Calculated properties

compound; symmetry; functional; calculated band gap [eV]
hexagonal Cs3K3Ge4O; P63mc, #186; hybrid DFT (HSE06); 1.73